- hexagonal lanthana in #164, interstitial hydrogen next to substitutional yttrium on the lanthanum site (H_i–Y_La), charge +1, C1 symmetry, local vibrational mode: the highest of 3, mainly a stretch of O-H: r2SCAN meta-GGA (remark: rough, as the stretch pulls hard on its neighbours) isotope shift of the harmonic wavenumber (D in place of the defect's H) -915.5 cm-1, harmonic H/D wavenumber ratio (D in place of the defect's H) 1.371, isotope shift of the harmonic wavenumber (¹⁸O in place of ¹⁶O at an O 0.98 Å from the defect's H) -11.8 cm-1
- α-quartz germania, interstitial hydrogen (H_i), charge +1, C1 symmetry, local vibrational mode: the 2nd highest of 3, a bend or wag of H across its bond to O: r2SCAN meta-GGA isotope shift of the harmonic wavenumber (¹⁸O in place of ¹⁶O at an O 0.99 Å from the defect's H) -5.4 cm-1
- magnesium oxide, interstitial hydrogen next to substitutional gallium on the magnesium site (H_i–Ga_Mg), charge 0, C3v symmetry, local vibrational mode: the 2nd highest of 2, a bend or wag of H across its bond to Ga, 2-fold degenerate: r2SCAN meta-GGA isotope shift of the harmonic wavenumber (D in place of the defect's H) -292.1 cm-1, harmonic H/D wavenumber ratio (D in place of the defect's H) 1.337
- gallium nitride, substitutional silicon on the gallium site next to substitutional magnesium on the gallium site (SiGa–MgGa), charge 0, C1 symmetry, local vibrational mode: the highest of 9, mainly a stretch of N-Si: r2SCAN meta-GGA isotope shift of the harmonic wavenumber (³⁰Si in place of ²⁸Si at the defect's Si) -6.4 cm-1, isotope shift of the harmonic wavenumber (¹⁵N in place of ¹⁴N at an N 1.74 Å from the defect's Si) -18.4 cm-1
- rutile SnO2 in P42/mnm, Al on Sn's site next to N on O's site, charge +4, C1 symmetry, local vibrational mode: the 2nd highest of 6 found about its light atoms, an asymmetric O-N-O stretch: r2SCAN meta-GGA (remark: its lab check passed, but had no case like this; the defect has a further local mode, which wasn't calculated) isotope shift of the harmonic wavenumber (¹⁵N in place of ¹⁴N at the defect's N) -25.6 cm-1, isotope shift of the harmonic wavenumber (¹⁸O in place of ¹⁶O at an O 1.27 Å from the defect's N) -16.6 cm-1
- gallium arsenide, arsenic monovacancy next to substitutional nitrogen on the arsenic site (VAs–NAs), charge +3, Cs symmetry, local vibrational mode: the 2nd highest of 3: r2SCAN meta-GGA isotope shift of the harmonic wavenumber (¹⁵N in place of ¹⁴N at the defect's N) -14.3 cm-1
- beta-silicon carbide, interstitial hydrogen next to substitutional boron on the silicon site (H_i–B_Si), 3C polytype, charge 0, C3v symmetry, local vibrational mode: the 2nd highest of 2, in a phonon gap: r2SCAN meta-GGA (remark: its lab check passed, but had no case like this) isotope shift of the harmonic wavenumber (¹⁰B in place of ¹¹B at the defect's B) 4.1 cm-1
- wurtzite ZnO in P63mc, N on O's site next to Sn on Zn's site, charge +1, Cs symmetry, local vibrational mode: the only one found about its light atoms, mainly a stretch of Sn-N: r2SCAN meta-GGA (remark: its lab check passed, but had no case like this) isotope shift of the harmonic wavenumber (¹⁵N in place of ¹⁴N at the defect's N) -21.9 cm-1